{"formula": "clean ruthenium (0001) surface", "case": "reaction Hf(NMe2)4 → Hf(NMe2)3* + NMe2* (Hf(NMe2)4 = tetrakis(dimethylamido)hafnium) at a full inhibitor layer of butyltrihydroxysilane (bound by Si(nBu)(OH)3 → SiC4H11O3* + ½ H2; 5.1 per nm²), less one molecule per cell,, A = 1.57 nm², P = 10 Pa", "xc": "transition-state theory on rev-vdW-DF2//r2SCAN+rVV10", "remark": "not checked against measurements; from a constrained structure, not a true saddle; the final products' energy is unknown; the reference layer relaxed to a lower form; with estimated vibrations", "log10 of the net rate per site in s⁻¹, ignoring competing reactions (150 °C)": -51.5, "log10 of the net rate per site in s⁻¹, ignoring competing reactions (250 °C)": -43.0, "log10 of the net rate per site in s⁻¹, ignoring competing reactions (350 °C)": -37.1}
{"formula": "amorphous Si3N4 with 4.3 NH2 and 4.3 NH per nm²", "case": "reaction [C9H21NO3Si]H* + Hf(NMe2)4 → [C9H21NO3Si]Hf(NMe2)3* + HNMe2 (Hf(NMe2)4 = tetrakis(dimethylamido)hafnium) at a full inhibitor layer of (3-aminopropyl)triethoxysilane (bound by APTES → SiC9H22NO3* + H*; 1.7 per nm²), less one molecule per cell,, 1.16 nm² cell, gas at 10 Pa", "xc": "transition-state theory on rev-vdW-DF2//r2SCAN+rVV10", "remark": "not checked against measurements; its edge-sharing tetrahedra may be unusually reactive; one patch of a glass that a learned potential made; the slab has a lower form; with estimated vibrations", "log10 of the net rate per site in s⁻¹, ignoring competing reactions (150 °C)": -17.2, "log10 of the net rate per site in s⁻¹, ignoring competing reactions (250 °C)": -15.5, "log10 of the net rate per site in s⁻¹, ignoring competing reactions (350 °C)": -14.3}
{"formula": "clean copper (111) surface", "case": "reaction Ru(EtCp)2 → C14H17Ru* + H* (by C-H scission; Ru(EtCp)2 = bis(ethylcyclopentadienyl)ruthenium) at a full inhibitor layer of 1,2-ethanedithiol (bound by ethanedithiol → C2H5S2* + ½ H2; 6.1 per nm²), less one molecule per cell,, A = 1.48 nm², P = 10 Pa", "xc": "transition-state theory on r2SCAN+rVV10", "remark": "not checked against measurements; assumes that the H is carried off; the inhibitors move aside, over an unknown barrier; the reference layer relaxed to a lower form; with estimated vibrations", "log10 of the net rate per site in s⁻¹, ignoring competing reactions (150 °C)": -10.3, "log10 of the net rate per site in s⁻¹, ignoring competing reactions (250 °C)": -8.5, "log10 of the net rate per site in s⁻¹, ignoring competing reactions (350 °C)": -7.2}
{"formula": "chlorinated (-111) surface of monoclinic HfO2 with terminal and bridging Cl coverages of 2.3 and 6.9 nm⁻², respectively", "case": "reaction Cl* + MoF6 → F* + MoF5Cl, A = 1.31 nm², P = 10 Pa", "xc": "transition-state theory on ωB97M-V//r2SCAN+rVV10", "remark": "r2SCAN+rVV10 missed its lab check on sticking probabilities; includes the strain of a crowded layer; the saddle covers only part of the step", "log10 of the net rate per site in s⁻¹, ignoring competing reactions (150 °C)": -7.4, "log10 of the net rate per site in s⁻¹, ignoring competing reactions (250 °C)": -6.2, "log10 of the net rate per site in s⁻¹, ignoring competing reactions (350 °C)": -5.3, "log10 of the net rate per site in s⁻¹, ignoring competing reactions (450 °C)": -4.7}
{"formula": "clean TiN(100)", "case": "reaction RuO4 → RuO3* + O* at a full inhibitor layer of iodoethane (bound by EtI → C2H5* + I*; 1.7 per nm²), less one molecule per cell,, A = 1.78 nm², P = 10 Pa", "xc": "transition-state theory on r2SCAN+rVV10", "remark": "not checked against measurements; from a constrained structure, not a true saddle; its electronic state is in doubt; no saddle was found; other bonds change too; with estimated vibrations", "log10 of the net rate per site in s⁻¹, ignoring competing reactions (150 °C)": 4.3, "log10 of the net rate per site in s⁻¹, ignoring competing reactions (250 °C)": 4.3, "log10 of the net rate per site in s⁻¹, ignoring competing reactions (350 °C)": 4.2}
{"formula": "non-crystalline SiO2 with 4.1 surface OH groups per square nanometer", "case": "reaction [C4H10O2Si]H* + Ru(EtCp)2 → [C4H10O2Si]Ru(EtCp)* + EtCpH (Ru(EtCp)2 = bis(ethylcyclopentadienyl)ruthenium) at a full inhibitor layer of butyltrihydroxysilane (bound by Si(nBu)(OH)3 + H* → SiC4H11O2* + H2O; 2.8 per nm²), less one molecule per cell,, A = 1.45 nm², P = 10 Pa", "xc": "transition-state theory on HSE06-D3(BJ)//r2SCAN+rVV10", "remark": "not checked against measurements; an unconfirmed saddle; one patch of a glass that a learned potential made; the separated products may be too high; the slab has a lower form; with estimated vibrations", "log10 of the net rate per site in s⁻¹, ignoring competing reactions (150 °C)": -18.9, "log10 of the net rate per site in s⁻¹, ignoring competing reactions (250 °C)": -15.9}
{"formula": "bare W(110)", "case": "reaction C2H6Si* → CH3* + CH3Si* at a full inhibitor layer of dichlorodimethylsilane (bound by SiMe2Cl2 → SiC2H6* + 2 Cl*; 2.0 per nm²), 1.48 nm² cell", "xc": "transition-state theory on r2SCAN+rVV10", "remark": "this method missed its lab check on layers' densities and losses; faster ways of decomposing weren't searched; other bonds change too; the product can fall back, so it assumes a further step that takes 1 s; the products may lie far above their lowest places; with estimated vibrations", "log10 of the net rate per site in s⁻¹, ignoring competing reactions (150 °C)": 1.7, "log10 of the net rate per site in s⁻¹, ignoring competing reactions (250 °C)": 1.4, "log10 of the net rate per site in s⁻¹, ignoring competing reactions (350 °C)": 1.1, "log10 of the net rate per site in s⁻¹, ignoring competing reactions (450 °C)": 0.9}
{"formula": "H/Si(100)-(2×1) at one H per dimer atom", "case": "reaction MoO2(acac)2 → MoC10H14O5* + O* (MoO2(acac)2 = bis(acetylacetonato)dioxomolybdenum), A = 2.36 nm², P = 10 Pa", "xc": "transition-state theory on rev-vdW-DF2//r2SCAN+rVV10", "remark": "this method missed its lab check on sticking probabilities; other bonds change too; the product can fall back, so it assumes a further step that takes 1 s", "log10 of the net rate per site in s⁻¹, ignoring competing reactions (150 °C)": -1.0, "log10 of the net rate per site in s⁻¹, ignoring competing reactions (250 °C)": -2.6, "log10 of the net rate per site in s⁻¹, ignoring competing reactions (350 °C)": -4.6, "log10 of the net rate per site in s⁻¹, ignoring competing reactions (450 °C)": -6.1}
{"formula": "hydroxylated wurtzite ZnO(0001), with 5.6 bridging OH per nm²", "case": "reaction [C4H9S]* + MoO2Cl2 → Cl* + [C4H9S]MoO2Cl at a full inhibitor layer of butanethiol (bound by BuSH + OH* → C4H9S* + H2O; 5.5 per nm²), less one molecule per cell,, 1.44 nm² cell, gas at 10 Pa", "xc": "transition-state theory on r2SCAN+rVV10", "remark": "not checked against measurements; from a constrained structure, not a true saddle; in the adsorbed product the ligand only bridges to the surface; other bonds change too; the polar slab has an unscreened field; the separated products may be too high; the top may be a constrained point on the way into the layer; with estimated vibrations", "log10 of the net rate per site in s⁻¹, ignoring competing reactions (250 °C)": -5.2, "log10 of the net rate per site in s⁻¹, ignoring competing reactions (400 °C)": -4.3, "log10 of the net rate per site in s⁻¹, ignoring competing reactions (550 °C)": -3.8}
{"formula": "bare Pt(111)", "case": "reaction Ru(tmm)(CO)3 → C7H5O3Ru* + H* (by C-H scission; Ru(tmm)(CO)3 = tricarbonyl(trimethylenemethane)ruthenium) at a full inhibitor layer of pyridine (bound by pyridine → C5H4N* + ½ H2; 4.2 per nm²), 1.67 nm² cell, gas at 10 Pa", "xc": "transition-state theory on optB88-vdW//r2SCAN+rVV10", "remark": "not checked against measurements; assumes that the H is carried off; the inhibitors move aside, over an unknown barrier; with estimated vibrations", "log10 of the net rate per site in s⁻¹, ignoring competing reactions (150 °C)": -18.8, "log10 of the net rate per site in s⁻¹, ignoring competing reactions (250 °C)": -15.6, "log10 of the net rate per site in s⁻¹, ignoring competing reactions (350 °C)": -13.4}
{"formula": "Mo native oxide, modeled as a-MoO3 with 4.1 OH/nm²", "case": "reaction Ru(tmm)(CO)3 → Ru(tmm)(CO)2* + CO (Ru(tmm)(CO)3 = tricarbonyl(trimethylenemethane)ruthenium) at a full inhibitor layer of ethanol (bound by EtOH + OH* → C2H5O* + H2O; 3.4 per nm²), A = 1.46 nm², P = 10 Pa", "xc": "transition-state theory on rev-vdW-DF2//r2SCAN+rVV10", "remark": "not checked against measurements; a structure isn't fully relaxed; from a constrained structure, not a true saddle; one patch of a glass that a learned potential made; with estimated vibrations", "log10 of the net rate per site in s⁻¹, ignoring competing reactions (150 °C)": -15.0, "log10 of the net rate per site in s⁻¹, ignoring competing reactions (250 °C)": -12.0, "log10 of the net rate per site in s⁻¹, ignoring competing reactions (350 °C)": -10.0}